{"compound": "Mo(110) with 8.0×10¹⁴ F/cm² on its terrace", "system": "etch step *MoOF + *F → MoOF2(g) (the Mo is an adatom, and takes F from the terrace), 1.12 nm² cell", "method": "RPBE//r²SCAN+rVV10", "remark": "not checked against measurements; a lower path may exist; other bonds change too; the open-shell product is less sure", "highest overall barrier between any state and a later state, with the desorption step counted [eV]": 2.45}
{"compound": "low-cristobalite SiO2(101) carrying 4.9 single silanol (≡Si–OH) sites per nm²", "system": "etch step (*CH2)(*O)2SiF + HF(g) + NH3(g) → (*CH2)(*O)SiF2 + *OH + NH3(g) (HF breaking the Si-O back bond, with NH3 as the proton's relay; CH2 in place of one of the site's O neighbours), 1.63 nm² cell", "method": "rev-vdW-DF2//r²SCAN+rVV10", "remark": "r2SCAN+rVV10 missed its lab check on barriers; a better way to the gas may need less; a lower adsorbed state, with the proton already passed, may exist", "maximum energy increase from any state to any later state along the reaction path, counting desorption [eV]": 1.76}
{"compound": "hydroxylated monoclinic HfO2(-111), with 2.3 terminal OH, 2.3 bridging OH and 2.3 H2O per nm²", "system": "etch step *Hf + *OH + HCl(g) + H2O(g) → *Hf-Cl + H2O(g) + H2O(g) (HCl turning OH into H2O, with H2O as the proton's relay), 1.31 nm² cell", "method": "RPBE//r²SCAN+rVV10", "remark": "not checked against measurements; no saddle was found; the barrier from the intact adsorbed state is unknown", "highest overall barrier between any state and a later state, with the desorption step counted [eV]": 0.48}
{"compound": "Re(0001) with 1.0×10¹⁴ F/cm² on its terrace", "system": "etch step *ReF5 + *F → ReF6(g) (the Re is an adatom, and takes F from the terrace), 1.05 nm² cell", "method": "rev-vdW-DF2//r²SCAN+rVV10", "remark": "not checked against measurements; a higher saddle may lie on the way; the open-shell product is less sure", "highest overall barrier between any state and a later state, with the desorption step counted [eV]": 3.04}
{"compound": "Si3N4(0001) (β phase) covered by NH2 at 6.0 per nm² and NH at 6.0 per nm²", "system": "etch step (*N)2(*NH)Si(NH2) + HF(g) + NH3(g) → (*N)(*NH)SiF(NH2) + *NH + NH3(g) (HF breaking the Si-N back bond (to *N), with NH3 as the proton's relay), 1.50 nm² cell", "method": "rev-vdW-DF2//r²SCAN+rVV10", "remark": "r2SCAN+rVV10 missed its lab check on barriers; a better way to the gas may need less", "highest overall barrier between any state and a later state, with the desorption step counted [eV]": 1.91}
{"compound": "migration of the C atom deeper into RuAl at its Al-terminated (100) surface", "system": "1.4 C atoms/nm², from its most stable site on the surface to that up to 2.15 Å deep", "method": "RPBE on rescaled rev-vdW-DF2 geometries", "remark": "not checked against measurements", "overall activation barrier E_a (not ZPE-corrected) [eV]": 1.56}
{"compound": "O diffusing outward at the Ta(110) surface", "system": "1.6 O atoms/nm², from its most stable site up to 2.15 Å deep to that on the surface", "method": "BEEF-vdW on rescaled rev-vdW-DF2 geometries", "overall activation barrier E_a (not ZPE-corrected) [eV]": 0.12}
{"compound": "(111) surface of silicon with one Cl atop every top-layer Si atom", "system": "etch step (*Si)SiCl3 + *Si-Cl → *Si-*Si + SiCl4(g), where the two that stay were already bonded before the step (SiCl4 leaving, with a neighbour's Cl; once the site has reacted with 2 HCl), 1.15 nm² cell", "method": "r²SCAN+rVV10", "remark": "this method missed its lab check on barriers; a better way to the gas may need less; includes the strain of a crowded layer", "highest overall barrier between any state and a later state, with the desorption step counted [eV]": 0.56}